AuIrLa2Si2 (space group Imm2), uniaxial [100] strain of +3% by PET-OMAD-S (machine-learned potential) → strain energy per atom 4.176 meV atom⁻¹, uniaxial stress (tension positive) 2.087 GPa